Compound, Case, Theory, Remark, Result
dissociation of adsorbed AlF3 into AlF2* and F* on Al-terminated Ni2Al3(10-11), -, optB88-vdW//rev-vdW-DF2, the same calculation in rev-vdW-DF2 missed its lab check, activation barrier from the adsorbed reactant 0.81 eV; energy of the transition state relative to the gas-phase reactant -1.88 eV
"metal-insulator-metal stack (amorphous HfO2, TiN(001) electrodes)", N atom (bonded to 6 Ti at 2.08 to 2.11 Å; 3.0 Å from the defect's centre; 2.1 Å into the electrode from the electrode's other outer plane) at O on N's site (4.2 Å into the electrode from the electrode's outer plane) in a stack, LAK ΔSCF on r2SCAN geometries, "atoms' shifts narrowly missed their lab check; one small model of the interface; the stack has a lower, rebuilt form", "core-level N 1s binding energy (from the Fermi level, calibrated to one measured line) 397.35 eV; core-level N 1s binding-energy shift (relative to the mean line inside the electrode without the defect) 0.29 eV"
an O vacancy near the interface of monoclinic HfO2(001) on amorphous SiO2, "0.8 Å into the monoclinic HfO2 from interface 2, at a site bonded to 2 Hf, Fermi level at the VBM of monoclinic HfO2, against O2 molecules", r2SCAN meta-GGA, one site in one model; a lower state of another sort isn't counted; not checked against measurements, formation energy (charge +2) 0.34 eV
*Al(CH3)3F → *Al(CH3)3 + *F on the Al/Ru-terminated RuAl(110) facet, -, harmonic transition-state theory on optB88-vdW//rev-vdW-DF2, "the same calculation in rev-vdW-DF2 missed its lab check on barriers; a bond is so stretched that an adsorbate may be little more than its pieces; only an estimate, as no saddle converged", log10 of the forward rate constant in s⁻¹ (200 °C) 10.2; log10 of the forward rate constant in s⁻¹ (300 °C) 10.6; log10 of the forward rate constant in s⁻¹ (400 °C) 10.9